DFT results

- Ca2RhN2 [I4/mmm]: r2SCAN meta-GGA L* (CIELAB colour) 73, color coordinate a* -5, yellowness (b*) -1, metric chroma C*ab 5